First-principles data

According to HSE06, the tetragonal polymorph of ZrO2 (P42/nmc) with 6.25% of its cation sites taken by Al and 6.25% by V (zero pressure, one Zr28Al2V2O64 SQS) (remark: not checked against measurements; the tetragonal cell is distorted, and is tetragonal only on average) has a calculated bandgap energy (counting any defect levels) of 4.23 eV.
At the B2GP-PLYP-D3(BJ)//ωB97X-D3(BJ) level, the gas-phase dissociative ionization e⁻ + CoBr3 → CoBr2 + Br⁺ + 2 e⁻ (remark: not checked against measurements) shows a thermochemical threshold at 0 K of 12.97 eV.
At the PBE0-D3(BJ)//ωB97X-D3(BJ) level, the gas-phase ionizing electron–CH3CHF collision yielding F + CH3CH⁺ + 2e with the ion in a rearranged structure (parent molecule: 1-fluoroethyl radical) (remark: not checked against measurements) shows a thermochemical threshold at 0 K of 12.55 eV.
According to scalar-relativistic MP2, an isolated pair of neutral Te and Tl atoms (lowest electronic state found, relative to the separate atoms) (remark: not checked against measurements) has an interaction energy at a separation of 0.9 Å of 577.6 eV, an interaction energy at a separation of 1 Å of 365.7 eV and an interaction energy at a separation of 1.1 Å of 232.8 eV.
At the ωB97M-V//r2SCAN+rVV10 level, an inhibitor layer of acetylacetone (enol) (bound by Hacac + OH* → C5H7O2* + H2O) on amorphous HfO2 film surface with an areal OH density of 6.7/nm² (slab cell with a surface area of 1.19 nm²) (remark: r2SCAN+rVV10 missed its lab check on layers' densities and losses; one patch of a glass that a learned potential made) shows a coverage-dependent reaction energy per added molecule (0 to 0.8 molecules per nm²) of -0.79 eV, a coverage-dependent reaction energy per added molecule (0.8 to 1.7 molecules per nm²) of -0.77 eV, a coverage-dependent reaction energy per added molecule (1.7 to 2.5 molecules per nm²) of -0.81 eV, a coverage-dependent reaction energy per added molecule (2.5 to 3.3 molecules per nm²) of -0.55 eV and a coverage-dependent reaction energy per added molecule (3.3 to 4.2 molecules per nm²) of 0.38 eV.
At the r2SCAN (VASP) level, iridium replacing silver at the intrinsic stacking fault on the (111) plane in Ag [Fm-3m] (remark: this method missed its lab check) shows a Δγ per 1% of sites (dilute random solution estimate) of 2.3 mJ/m².
According to RPBE//rev-vdW-DF2, the reaction of adsorbed H2 with adsorbed Cl to give adsorbed HCl and adsorbed H on the Si-terminated (110) surface of Mo3Si (remark: not checked against measurements) has a reaction energy for separately adsorbed reactants and products of 1.02 eV.
At the r²SCAN level, an O atom (bonded to 2 In and 1 Ga; 2.10 Å from the defect) at interstitial H (charge -1; as a hydroxyl; nearest metals Ga at 2.7 Å, In at 2.8 Å, In at 2.8 Å, Zn at 2.9 Å and In at 2.9 Å) in amorphous-phase InGaZnO4 (remark: not checked against measurements; a learned potential made the glass; it may ionize in a larger cell; metals trap two of the electrons, and in HSE06 such forms are almost never as stable as charge +1; without the cell's charged background, about 0.2 eV higher per unit of positive charge; with the core hole its sign may differ) shows an initial-state O 1s binding energy relative to the average for oxygen in the defect-free film of -0.44 eV and an initial-state ΔBE(O 1s) vs. the same atom without the defect of -0.28 eV.
At the PBEsol level, perovskite-phase SrTiO3 with Ba occupying 5 of the Sr sites in 8 formula units (Cm (No. 8), single SQS cell at zero stress, a ≤ b ≤ c in the pseudocubic setting) (remark: the same calculation in PBEsol on the r2SCAN+rVV10 structure missed its lab check) shows an optical dielectric constant along the a axis of 6.10, an electronic dielectric constant ε∞ along b of 6.09 and a high-frequency relative permittivity parallel to the c axis of 6.09.
According to ωB97M(2)//PBE0-D3(BJ), the gas-phase reaction Ni(EtCp)2 → NiH(EtCp) + cyclo[C(CHCH3)CHCHCHCH] (remark: not checked against measurements) has a ΔrH(298 K) of 296.8 kJ mol⁻¹.
At the RPBE//rev-vdW-DF2 level, scission of surface-bound CH3C(N)NC into surface-bound CH3CN and CN on Ir(111) (remark: not checked against measurements) shows a reaction energy for separately adsorbed reactants and products of 0.48 eV.
At the r²SCAN level, Ca1 In4 Ni1 [Cmcm] (r2SCAN-relaxed structure, a < c < b) shows a G/A (ballistic) across (111) of 0.520 ×10¹⁵ S/m².
At the r2SCAN+rVV10 level, the reaction SiH3(g) + H* → SiH4(g) (abstraction by a radical) at a surface Si atom at a step's edge on H-saturated 4H-SiC(000-1) with single-bilayer steps (lateral cell area of 2.62 nm²) (remark: this method missed its lab check on barriers; a barrierless path may exist) shows an activation barrier relative to the adsorbed state of 0.15 eV, an ETS − E(separated reactants) of -0.06 eV, a barrier for the back reaction of the adsorbed products of 0.22 eV and an overall reaction barrier, maximum energy rise from any state to a subsequent state, including product desorption of 0.19 eV.
At the HSE06 level, interstitial-type H defect near the boundary of non-crystalline Al2O3 on non-crystalline In3GaZn2O8 (depth of 5.8 Å in amorphous Al2O3 from interface 1, 1 O neighbor(s) in charge state +1, 2 Al neighbor(s) in charge state -1) (remark: one site in one model; one charge is only metastable; its depth differs with its charge; this method missed its lab check; includes rebonding) shows a ΔQ (+1/0) of 6.7 amu^½ Å.
At the RPBE//PBE0-D3(BJ) level, the gas-phase reaction RhO2 → Rh + O2 (remark: the same calculation in ωB97M-V missed its lab check on main-group barriers; the saddle lies below the separated products) shows a ΔH‡(298 K), single step of 324.2 kJ mol⁻¹.
At the ωB97M-V/SMD//B3LYP-D4 with no outer waters level, the aqueous conversion of [InCl4(H2O)2]⁻ (distorted octahedral, singlet) to [InCl4(H2O)]⁻ (trigonal bipyramidal, singlet) (mass-balanced with liquid-phase water) (remark: not checked against measurements) shows a standard free energy change ΔG° at 25 °C of -2.1 kJ mol⁻¹.
At the RPBE//r2SCAN+rVV10 level, the reaction Ge2H6(g) → GeH3* + GeH3* (dissociative adsorption) at the two atoms of the upper terrace's last dimer (bare Si and bare Si) on otherwise H-covered Si(001)-2×1 with rebonded SB steps (4.73 nm² cell) (remark: r2SCAN+rVV10 missed its lab check on barriers; other bonds change too; the product isn't quite the equation's) shows an activation energy of the reverse reaction of 1.19 eV.
According to harmonic transition-state theory on r2SCAN+rVV10//rev-vdW-DF2, N(CH3)2 ligand dissociation on Al/Sc-terminated Al3Sc(111) (Al(N(CH3)2)I* → AlI* + N(CH3)2*) (remark: the same calculation in rev-vdW-DF2 missed its lab check on barriers) has a log10 of the forward rate constant in s⁻¹ at 200 °C of 5.7, a log10 of the forward rate constant in s⁻¹ at 300 °C of 7.1, a log10 of the forward rate constant in s⁻¹ at 400 °C of 8.0 and a log10 kb (s⁻¹ per site, unit coverages) at 300 °C of 9.4.
At the ωB97X-D3(BJ) level, gaseous In(NHMe)⁻ (doublet, anion of: (methylamido)indium) (remark: more diffuse functions might bind the anion more) shows a vibrational zero-point energy of 1.406 eV, a lowest harmonic vibrational wavenumber of 113 cm-1 and an ω_max (harmonic) of 3574 cm-1.
At the RPBE//rev-vdW-DF2 level, the reaction cyclo[CH(SiI)CHCHCHCH]* → cyclo[CH(Si)CHCHCHCH]* + I* on Si-terminated TiSi(210) (axes b < c < a) shows an intrinsic activation energy of the surface step, from the adsorbed reactant of 1.16 eV.
According to ωB97M-V//ωB97X-D3(BJ) (ωB97X-V for some structures), the gas-phase formation of RuO(CH3)F3 and Al(CH3)2F from RuOF4 and Al(CH3)3 via ligand exchange (remark: not checked against measurements) has an enthalpy of activation at 298 K (singlet pathway, from separated reactants) of -27.9 kJ mol⁻¹.
According to dielectric-dependent r2SCAN hybrid on r2SCAN geometries, S_As at the Ga core of the 90° Shockley partial dislocation in As1 Ga1 [F-43m] (Burgers vector 1/6⟨112⟩, line along ⟨110⟩, glide plane (111), core structure: glide set, with the double-period reconstruction, one defect per 16.0 Å of line) (remark: the same calculation in r2SCAN missed its lab check in Si; includes the potential of a charged line, which depends on the cell) has a segregation energy to the dislocation for charge state +1, sign chosen so that positive means attraction of 0.62 eV.
At the harmonic transition-state theory on optB88-vdW//rev-vdW-DF2 level, the reaction NH3* + I* → NH2* + HI* on N/Ti-terminated TiN(100) (remark: the same calculation in rev-vdW-DF2 missed its lab check on barriers; a lower minimum lies just before the saddle) shows a log₁₀(k1/s⁻¹), forward step, per site with θ = 1 for each adsorbed reactant, T = 200 °C of -6.2, a log₁₀(k1/s⁻¹), forward step, per site with θ = 1 for each adsorbed reactant, T = 300 °C of -2.8 and a log₁₀(k1/s⁻¹), forward step, per site with θ = 1 for each adsorbed reactant, T = 400 °C of -0.4.
According to optB88-vdW//rev-vdW-DF2, the reaction RuO4(g) → Ru(s) + 2 O2(g) (remark: this method missed its lab check, putting depositions too far uphill) has a ΔE_elec of reaction of 3.45 eV, a Gibbs free energy change at 200 °C for gaseous reactants and products each at 1 bar of 2.67 eV, a Gibbs free energy change at 300 °C for gaseous reactants and products each at 1 bar of 2.51 eV and a Gibbs free energy change at 400 °C for gaseous reactants and products each at 1 bar of 2.35 eV.
According to PBEsol, O-deficient orthorhombic Pca2_1 ZrO2 with uncompensated vacancies on 1.56% of the O sites ((111) film, ε_biaxial = -2%, Zr32O63 per cell, monodomain, long axis ∥ x_1, P (vs. fluorite) along +x_3) (remark: not checked against measurements) has a piezoelectric coefficient e33 of -2.29 C m⁻², a piezoelectric coefficient e31 of -1.14 C m⁻², a piezoelectric coefficient e32 of -1.93 C m⁻², a piezoelectric coefficient e15 of -0.14 C m⁻² and a piezoelectric coefficient e24 of 0.80 C m⁻².
At the r2SCAN+rVV10 level, polar orthorhombic (Pca21) HfO2 with Gd on 6.25% of the cation sites and compensating vacancies on 1.56% of the O sites ((111) film, in-plane biaxial strain 0%, a single quasi-random Hf30Gd2O63 configuration) shows an effective coordination number (ECN) of Gd of 6.4, an average bond length of Gd of 2.291 Å, an effective coordination number (ECN) of Hf of 6.7, an average bond length of Hf of 2.129 Å, an effective coordination number (ECN) of O of 3.4 and an average bond length of O of 2.134 Å.
At the ωB97X-D3(BJ) level, gaseous LaCl2Br⁺ (doublet, cation of: bromodichlorolanthanum) shows a shortest center-to-ligand La-Cl distance of 2.496 Å, a longest La(center)–Cl(ligand) distance of 2.627 Å, a La–Br distance of 2.823 Å, a smallest bromine–lanthanum–chlorine angle of 61 degrees, a largest Br–La–Cl bond angle of 109 degrees and a Cl–La–Cl angle of 111 degrees.
According to PBEsol on rescaled r2SCAN geometries, an extra O atom in amorphous Ta50N32O18 (in one cell, at the most stable site, with nearby atoms Ta 1.95, Ta 2.05, Ta 2.19, Ta 2.44 Å away, without zero-point energy) (remark: not checked against measurements; a learned potential made the glass) has an energy change per atom on dissolving from triplet O2 gas into the most stable site of -3.69 eV.
At the r²SCAN level, Mo1 Si2 [I4/mmm] (C11b-type, under equal biaxial tensile strains in (110), zero stress normal to the plane) (remark: past the first instability in r2SCAN) shows a relative volume change at 10% biaxial strain of 17.4 %, a relative volume change at 12% biaxial strain of 21.0 %, a relative volume change at 14% biaxial strain of 24.5 %, a relative volume change at 16% biaxial strain of 27.8 % and a relative volume change at 18% biaxial strain of 30.8 %.
According to PBE0-D3(BJ)//ωB97X-D3(BJ), dissociative electron attachment to gas-phase ZrCl3Br yielding ZrCl2Br⁻ + Cl (remark: not checked against measurements; a ground state's spin is unsure) has a thermochemical threshold at 0 K of 3.52 eV.
According to HSE06, Ga on As's site near the interface of pseudomorphic Al0.25Ga0.75As on GaAs(001) (4.9 Å into the Al0.25Ga0.75As from interface 1, at a site bonded to 1 Al + 3 Ga, Fermi level at the VBM of GaAs, against α-Ga and grey As) (remark: one site in one model; a hybrid's energy for a metal is a doubtful reference; not checked against measurements) has an E_f (q = +1) of 2.91 eV, an E_f (q = 0) of 2.91 eV, an E_f (q = -1) of 3.30 eV and an E_f (q = -2) of 4.05 eV.
According to CCSD(T)//ωB97X-D3(BJ), the gas-phase ion-pair formation e⁻ + EtCOMe → CH3CHC(O)CH3⁺ (rearranged) + H⁻ + e⁻ (parent molecule: 2-butanone) (remark: not checked against measurements) has a thermochemical threshold at 0 K of 10.11 eV.